crystal, symmetry, functional, mass that the first step takes up as F2 [%]
WAl4, Cm, r2SCAN meta-GGA, 19.5